* C₃₆H₃₈ [P1̄, No. 2]: r2SCAN+rVV10 formation energy from the elements -0.02 eV atom⁻¹
* Nb₁₅IrS₃₂ [P1, No. 1]: r2SCAN+rVV10 formation energy from the elements -1.14 eV atom⁻¹
* Co₂LaB₂ [I4/mmm, No. 139]: r²SCAN formation energy from the elements -0.44 eV atom⁻¹
* K₂EuC₂O₆ [R3̄m, No. 166]: r²SCAN formation energy from the elements -2.12 eV atom⁻¹
* Al₅Ir₆Nb [Immm, No. 71]: r²SCAN formation energy from the elements -0.90 eV atom⁻¹
* NaLiS [Pnma]: r²SCAN formation energy from the elements -1.40 eV atom⁻¹
* Hf3Co2Ru [P4/mmm]: r²SCAN formation energy from the elements -0.55 eV atom⁻¹
* SnAuLa₄ [P2₁/m, No. 11]: r²SCAN formation energy from the elements -0.64 eV atom⁻¹